First-principles data

When the gas-phase reaction AlH3(NEtMe2) + H2O → AlH2(OH)(NEtMe2) + H2 is calculated with r2SCAN-D4//PBE0-D3(BJ) (remark: not checked against measurements; the barrier from the reactants' complex may be much higher), the apparent enthalpy barrier of the single step at 298 K, relative to infinitely separated reactants is 14.4 kJ mol⁻¹. We ran rev-vdW-DF2 on Ni₂Si(100) (δ phase, Ni termination) with C on one top-plane Ni site (axis convention b < a < c, C relaxes away from the substitutional site) and found that its C height above the topmost atoms of the clean surface is -0.38 Å, its deviation of the carbon atom from the regular lattice position is 0.94 Å, its distance from the carbon atom to its nearest silicon neighbor is 1.88 Å, its distance from the carbon atom to its nearest nickel neighbor is 1.99 Å, its atoms-in-molecules (AIM) charge of carbon is -1.69 e and its maximum host-atom displacement Δr_max is 0.69 Å. When an isolated neutral O–Cs atom pair (state: lowest found, energy reference: free atoms) is calculated with scalar-relativistic r2SCAN (remark: not checked against measurements), the V(r = 0.5 Å) is 868.3 eV, the V(r = 0.6 Å) is 496.6 eV, the V(r = 0.7 Å) is 303.2 eV, the V(r = 0.8 Å) is 190.4 eV, the V(r = 0.9 Å) is 117.6 eV and the V(r = 1 Å) is 70.61 eV. When W on In's site next to Zn on Ga's site in InGaZnO4 [P2/m] (Ga and Zn ordered in rows, charge +2, on the In site with 6 O at 2.15 to 2.21 Å) is calculated with DFT (r2SCAN) (remark: such values missed their lab check), the initial-state ΔBE(O 1s) vs. defect-free crystal (single atom at r = 0.8 Å from defect center) is 1.50 eV, the initial-state ΔBE(O 1s) vs. defect-free crystal (single atom at r = 2.1 Å from defect center) is 0.14 eV, the initial-state ΔBE(O 1s) vs. defect-free crystal (single atom at r = 2.3 Å from defect center) is 1.32 eV, the initial-state ΔBE(O 1s) vs. defect-free crystal (single atom at r = 2.4 Å from defect center) is 1.17 eV, the initial-state ΔBE(O 1s) vs. defect-free crystal (single atom at r = 3.0 Å from defect center) is 1.46 eV and the initial-state O 1s core-level binding energy shift relative to pristine bulk for an atom 3.1 Å from the defect center (3rd highest value among 3 inequivalent site types at that distance) is -0.02 eV. When the etch step *Ru + *OH + HF(g) → *Ru-F + H2O(g) (HF turning OH into H2O; once the site has reacted with 1 HF) on Ru(0001), with a quarter layer of O in hcp hollows (2×2) (in-plane supercell area: 1.01 nm2) is calculated with r2SCAN+rVV10 (remark: not checked against measurements; a better way to the gas may need less), the desorption energy of the volatile product is 1.55 eV. We ran r2SCAN-D4//ωB97X-D3(BJ) on the pre-reactive complex for HfCl₄ + SiF(OH)(OSiH₃)₂ → Hf(OSiF(OSiH₃)₂)Cl₃ + HCl (gas phase) (singlet; second reactant: a molecular model of a silanol beside a fluoride; surface modeled: silica) (remark: not checked against measurements) and found that its relative enthalpy at 298 K (vs. separated reactants) is -66.6 kJ mol⁻¹. We ran B2GP-PLYP-D3(BJ)//ωB97X-D3(BJ) on the gas-phase ion-pair formation e⁻ + MoEtCl → MoCl⁻ + C2H5⁺ + e⁻ (remark: not checked against measurements; a ground state's spin is unsure) and found that its minimum energy thermochemically required for the reaction at 0 K is 9.54 eV. When the etch step (*NH)2(*O)SiF + HF(g) + H2O(g) → (*NH)(*O)SiF2 + *NH2 + H2O(g) (HF breaking the Si-N back bond, with H2O as the proton's relay) on NH₂/OH/NH-terminated a-Si₂N₂O (1.7, 3.4 and 3.4 groups/nm², respectively) (on the Si atom starting with Si–F (1.59 Å), Si–O (1.64 Å) and Si–N (1.69, 1.71 Å) bonds, rupture of the 1.71 Å bond, 1.18 nm² per cell) is calculated with r2SCAN+rVV10 (remark: one patch of a glass that a learned potential made; one site of one small amorphous model; the surface is metastable, as it has a lower form), the lower bound for the imaginary wavenumber at the transition state is 247 cm-1. We ran r2SCAN+rVV10 on yttrium- and silicon-doped Pca2_1 ZrO₂ with the two dopants on 6.25% and 3.12% of the cation sites respectively and 1.56% of the O sites vacant for charge compensation (relaxed lattice parameters and positions (zero stress), one Zr₂₉Y₂SiO₆₃ SQS, no configurational averaging) and found that its V per cation is 34.14 Å^3 and its average anion off-centering along the polar direction, relative to the fluorite sites is 0.243 Å. When C randomly substituted for Si in tungsten silicide WSi₂ [I4/mmm, #139] (Si-site fraction 5%, overall site fraction 3.2/100, no phonons, direction-averaged) is calculated with LDA + Kubo-Greenwood on PBEsol geometries (remark: not checked against measurements; over 15% unsure, as the sampled cells differ; the extrapolation to zero broadening is over 20% unsure; the cells have too few levels near the Fermi level for a sure extrapolation; the host has few or slow carriers, so it may be off severalfold; many defects may have changed form on relaxing), the ρ_res is 29.9 micro-ohm cm and the residual resistivity per unit defect concentration is 9.4 μΩ cm per % of sites. When a La atom occupying an Al lattice site in corundum (Al₂O₃) (charge +1, spin 1/2, about C1 symmetry, nucleus: O with 4 Al at 1.84 to 1.99 Å, 2.75 Å from the atom with the most spin) is calculated with DD-PBE0 on HSE06 geometries, the isotropic hyperfine interaction with the oxygen-17 nucleus is -4.33 MHz, the ¹⁷O anisotropic HFCC A_aniso (A∥ = A_iso + 2A_aniso) is -4.21 MHz, the ¹⁷O quadrupole coupling constant is 2.28 MHz and the spin density integrated over the atom's Voronoi cell is 0.022 electrons. We ran r2SCAN-D4/SMD//B3LYP-D4 on aqueous-phase scission of the silicon–germanium bond in SiH₂(OH)-Ge(SiH₃)₃ (a molecular model for SiGe) by HF (plus 3 explicit H2O, etchant conc. 1 M, proceeding associatively on a path other than the lowest found) (remark: this method missed its lab check; the vibrations don't confirm a saddle; ωB97M-V's barriers for Ge and SiGe are far above those from measured etch rates) and found that its maximum Gibbs energy rise from the reactants or any minimum to a later transition state at 25 °C is 49.5 kJ mol⁻¹.